Simulation summary

With r2SCAN on r2SCAN+rVV10 geometries, we obtain for a Cl atom (in ClH2Si; bonded to Si) of reacted SiH2Cl2 (split into ClH2Si (on O) and Cl (on Al)) on hydroxylated α-Al2O3(1-102) substrate with 4.1 × 10¹⁴ terminal and 4.1 × 10¹⁴ bridging OH groups per cm² (coverage 0.82 per nm²) (remark: other products may be lower) a ground-state Bader charge of Cl of -0.77 e, a Bader charge on core-ionised Cl, counting the hole's positive charge of -0.01 e and a core-hole-induced increase in the adsorbate's Bader electron count (overestimates CT) of 0.13.